Calculations on Hf₄SO₇ in P1, No. 1 with LDA yield a longest center-to-vertex distance in the Hf coordination polyhedron of 2.418 Å.
Calculations on InAlO3 in C2/m with PBEsol yield a ρ of 5.779 g/cm3, a nearest-neighbor distance averaged over all atoms of 1.927 Å, an a-axis lattice constant of 11.20 Å, a lattice constant b of 3.055 Å, a c of 6.572 Å and an angle between the a and c axes of the conventional cell of 104.2 degrees.
Calculations on W₂MoO₉ in Cmmm, No. 65 with PBE (remark: doubtful) yield a conduction-band effective mass of 0.24 mₑ.
Calculations on Al₃N₂P in P3m1, No. 156 with PBE yield a V/N of 13.5 Å³ per atom.
Calculations on Cd2AsBr in P3m1 with PET-OMat-S (machine-learned potential) yield an elastic tensor component C44 of 5.15 GPa, a VRH Poisson's ratio of 0.314, an aggregate compressional wave velocity V_P of 2.631 km s⁻¹, a shear sound speed (polycrystalline) of 1.370 km s⁻¹ and a Debye temperature Θ_D from the average sound velocity of 142.0 K.
With PBEsol, we obtain for ordered Sr₀.₅Ca₀.₅RuO₃ in I-42m, No. 121 (-1.5% uniaxial strain along [110]) a V/N of 11.5 Å³ per atom.
Calculations on Li2NbBiO6 in R3 with LDA yield a calculated bandgap of 1.74 eV.
Calculations on SnSiO4 in Cmmm (-0.75% biaxial strain in the (001) plane) with PET-OMat-S (machine-learned potential) yield a V/N of 10.1 Å³ per atom.
Calculations on SiGe in Cm with PET-OMAD-S (machine-learned potential) yield an E_form of 0.01 eV/atom.
Calculations on ordered Mg₀.₅Cd₀.₂₅Zn₀.₂₅Se in Pm, No. 6 (-2% uniaxial strain along [100]) with PBE (remark: without LO-TO splitting) yield a highest-frequency Γ mode without LO–TO splitting of 283 cm⁻¹.
With r2SCAN, we obtain for Na₃CoNi₄O₈ in C2/m, No. 12 a net magnetization of 0.12 μ_B/atom.
With PBE, we obtain for half-Heusler MnPdSb in F-43m (remark: without LO-TO splitting) a highest-frequency Γ mode without LO–TO splitting of 183 cm⁻¹.
With PET-OMat-S (machine-learned potential), we obtain for a sheet of moly disulfide (+3.6% biaxial strain in its plane) an E(ε) − E(0) of 35.19 meV atom⁻¹ and a mean in-plane stress (σ_xx + σ_yy)/2 (negative in compression) of 5.083 N/m.
With MACE-MPA-0+D3(BJ) (machine-learned potential), we obtain for stannic sulfide in Fd-3m, No. 227 a V/N of 22.7 Å³ per atom.
Calculations on CuCo3 in P-6m2 (at 20 GPa) with PBEsol yield an a-axis lattice constant of 2.401 Å, a c of 7.847 Å, a ρ of 10.18 g/cm3, a nearest-neighbor distance averaged over all atoms of 2.366 Å and an average nearest-neighbor distance at the 12-coordinate Cu site of 2.426 Å.
With LDA+U, we obtain for trimanganese tellurate in R-3, No. 148 (remark: not the ground state) a max. atomic spin moment m_s of 4.500 Bohr magnetons.
With PBEsol, we obtain for ZrTi₂N₂O in I4mm, No. 107 a bulk modulus of 255 GPa.
With PBE, we obtain for Nb4CN3 in Pmm2 a V/N of 11.1 Å³ per atom.
With HSE06, we obtain for a sheet of ordered Zr₀.₅Ti₀.₅S₃ (remark: doubtful) an IP of 6.38 eV.
Calculations on LaThW2B8 in Amm2 with r2SCAN yield a near-Fermi-level density of states (DOS, window half-width ≈ 0.4 eV) of 0.236 states/eV per atom.
With PET-OMat-S (machine-learned potential), we obtain for PdNiSi₄ in R-3m, No. 166 (remark: doubtful: it relaxed to a cell whose proportions differ from the given one's by over 8%) an elastic tensor component C44 of 27.84 GPa, a VRH Poisson's ratio of 0.388, an aggregate compressional wave velocity V_P of 5.816 km s⁻¹, a shear sound speed (polycrystalline) of 2.490 km s⁻¹ and a Debye temperature Θ_D from the average sound velocity of 340.9 K.
Calculations on TaWMo₂C₄ in P-6m2, No. 187 with PET-MAD-S 1.6 (machine-learned potential) (remark: without LO-TO splitting) yield a highest-frequency Γ mode without LO–TO splitting of 738 cm⁻¹.
Calculations on PbSi₄C₇ in P-6, No. 174 with HSE06@PBE yield a calculated bandgap of 0.74 eV.
Calculations on AuCdSn₂ in P-6m2, No. 187 (P-6m2 order with 25% unlike pairs) with PBE (remark: doubtful) yield an E − E(P-6m2 order, 50% unlike pairs) of 8.013 meV atom⁻¹.